Calculated properties

Q: What does DFT (r2SCAN) give for a two-dimensional structure of BiSbS3 (remark: doubtful)?
A: The conduction band minimum below the vacuum level is 5.15 eV.

Task: estimate the hybrid DFT (HSE06) result for a sheet of GeSe.
Answer: conduction band minimum below the vacuum level 3.22 eV

Task: estimate the DFT-PBE result for a two-dimensional structure of W3Se5S (remark: doubtful).
Answer: conduction band minimum below the vacuum level 3.49 eV

Task: estimate the HSE06@PBE result for a two-dimensional structure of Sb4Se3Te3 (+1.5% in-plane biaxial strain).
Answer: conduction band minimum below the vacuum level 4.86 eV